First-principles data

PBEsol gives tetragonal VMo₄Si₁₀ (space group I4/mmm) a DOS near EF (about ±0.4 eV) of 0.206 states/eV per atom.
PBEsol predicts that monoclinic Ti₅TaC₆ (space group C2/m) has a DOS near EF (about ±0.4 eV) of 0.209 states/eV per atom.
r2SCAN gives trigonal ordered Si₁.₅Ge₀.₅C (space group P3m1) (at 5 GPa) a DOS near EF (about ±0.4 eV) of 0.157 states/eV per atom.
optB88-vdW gives Pd5Hg (space group P3m1) (-0.5% biaxial strain in the (11-20) plane) (remark: doubtful) a DOS near EF (about ±0.4 eV) of 1.196 states/eV per atom.
LDA gives monoclinic TiReS₂Se₂ (space group Pm) (+2% (001) biaxial strain, out-of-plane dimension fixed) a DOS near EF (about ±0.4 eV) of 0.524 states/eV per atom.
PBE predicts that trigonal NbW₂Mo₃C₆ (space group P3m1) (under uniaxial strain of +1.5% in the [112̄0] direction) has a DOS near EF (about ±0.4 eV) of 0.294 states/eV per atom, an E_strained − E_unstrained of 3.234 meV per atom and a longitudinal stress in uniaxial tension (+) or compression (−) of 6.744 GPa.
r2SCAN predicts that trigonal Si₃C (space group P3m1) (+2.4% (0001) biaxial strain, out-of-plane dimension fixed) has a DOS near EF (about ±0.4 eV) of 0.127 states/eV per atom and a mean biaxial stress (tension positive) of 5.832 GPa.
PBEsol gives W3ZrS4Se4 (space group P-6m2) (+2.4% biaxial strain in the (0001) plane) a DOS near EF (about ±0.4 eV) of 0.189 states/eV per atom.
PBEsol predicts that rhombohedral LaYB₆C₆ (space group R3m) ((0001) biaxial strain, ε = -1%) has a DOS near EF (about ±0.4 eV) of 0.199 states/eV per atom, an E_strained − E_unstrained of 0.952 meV per atom and a mean biaxial stress (tension positive) of -1.523 GPa.
PBE predicts that tetragonal Nb₅Cu₄Si₄ (space group I4/m) (+1% (001) biaxial strain, out-of-plane dimension fixed) has a DOS near EF (about ±0.4 eV) of 0.360 states/eV per atom, an E_strained − E_unstrained of 3.445 meV per atom and a mean biaxial stress (tension positive) of 3.936 GPa.
PBEsol predicts that tetragonal MnO (space group I4̄m2) (with the lattice vectors of CoO) (remark: doubtful) has a DOS near EF (about ±0.4 eV) of 0.092 states/eV per atom.
PBEsol gives cubic Cr₃CuN (space group Pm3̄m) a DOS near EF (about ±0.4 eV) of 1.196 states/eV per atom.
WC predicts that hexagonal MoFeCo₂P₂ (space group P6̄2m) (under uniaxial strain of +3% in the [0001] direction) has a DOS near EF (about ±0.4 eV) of 0.775 states/eV per atom, a spin polarisation near the Fermi level of -16.22 % and a largest on-site spin moment of 1.837 μB.
PBEsol predicts that MnSeTe (space group P21/c) (+2.4% uniaxial strain along [001]) has a DOS near EF (about ±0.4 eV) of 0.659 states/eV per atom, a spin polarisation near the Fermi level of 9.47 %, a largest on-site spin moment of 3.283 μB and a longitudinal stress in uniaxial tension (+) or compression (−) of 3.512 GPa.
PBEsol+D3(BJ) predicts that tetragonal Na₃AsTe₄ (space group I4̄2m) (at 3 GPa) has a DOS near EF (about ±0.4 eV) of 0.335 states/eV per atom.
GFN1-xTB (tight binding) gives rhombohedral Mo₆PbS₈ (space group R3̄) (remark: doubtful: the average over energy may be far from the value at the Fermi level itself, and can even change the other way) a DOS near EF (about ±0.4 eV) of 0.624 states/eV per atom.
r2SCAN+rVV10 gives monoclinic WMo₂VTeO₇ (space group Cm) a DOS near EF (about ±0.4 eV) of 0.152 states/eV per atom.
vdW-DF predicts that tetragonal NiPtAg₂Ru₄ (space group P4/mmm) has a DOS near EF (about ±0.4 eV) of 1.545 states/eV per atom.
rSCAN gives monoclinic Ta₆O₁₃ (space group C2/m) ((001) biaxial strain, ε = +2.4%) a DOS near EF (about ±0.4 eV) of 0.294 states/eV per atom.
PBE predicts that monoclinic Hf₃Zr₂TiN₆ (space group C2/m) (under uniaxial strain of +2.4% in the [001] direction) has a DOS near EF (about ±0.4 eV) of 0.327 states/eV per atom.
PBE gives Mn2FeTe3 (space group R-3c) (at 2 GPa) a DOS near EF (about ±0.4 eV) of 1.037 states/eV per atom, a spin polarisation near the Fermi level of -36.13 % and a largest on-site spin moment of 2.823 μB.
LDA gives Sn5SbAs6 (space group Cm) a DOS near EF (about ±0.4 eV) of 0.378 states/eV per atom.
PBEsol gives trigonal ordered Sn₁.₅Ge₀.₅C (space group P3m1) ((0001) biaxial strain, ε = -2.4%) (remark: doubtful) a DOS near EF (about ±0.4 eV) of 0.281 states/eV per atom and an E_strained − E_unstrained of 11.49 meV per atom.
PBEsol gives orthorhombic In₂GaBi₃ (space group C222) (+1.6% (100) biaxial strain, out-of-plane dimension fixed) a DOS near EF (about ±0.4 eV) of 0.381 states/eV per atom and a mean biaxial stress (tension positive) of 1.413 GPa.